formula	symmetry	functional	remark	result
sodium cobalt gallium oxide Na3CoGa3O8	R-3m	r²SCAN+U	-	mean local plus induced spin moment per Co atom 1 μB
CrIr2	Pnma	r2SCAN meta-GGA	With all its spins parallel, the crystal lies 108 meV per spin above this order in r2SCAN, which is far less than in the model. So its spins don't follow the model, and none of these values can be relied on	mean local plus induced spin moment per Cr atom 1.24 μB
yttrium ruthenium oxide Y2Ru2O7	Fd-3m	r2SCAN meta-GGA	-	mean local plus induced spin moment per Ru atom 1.86 μB
lanthanum iron germanide LaFeGe	P4/nmm	r2SCAN meta-GGA	-	mean local plus induced spin moment per Fe atom 1.74 μB
VSe	P63/mmc	r2SCAN meta-GGA	-	mean local plus induced spin moment per V atom 2.73 μB
Nb8Fe2PdSb4	I-42m	r2SCAN meta-GGA	With all its spins parallel, the crystal lies 13 meV per spin above this order in r2SCAN, which is far less than in the model. So its spins don't follow the model, and none of these values can be relied on	mean local plus induced spin moment per Fe atom 2.79 μB
Eu-V-Al compound EuV2Al20	Fd-3m	r²SCAN+U	-	mean local plus induced spin moment per Eu atom 6.79 μB
Y-Cr-Al compound YCr4Al8	I4/mmm	r2SCAN meta-GGA	-	mean local plus induced spin moment per Cr atom 2.97 μB